{"formula": "CH3CH2OH adsorbed on Ru(0001) precovered with 1.3 cod per nm²", "case": "1.59 nm² cell, cod: 1,5-cyclooctadiene", "xc": "rev-vdW-DF2", "remark": "this method missed its lab check on clean surfaces", "chemisorption or physisorption energy (negative if bound) [eV]": -0.69}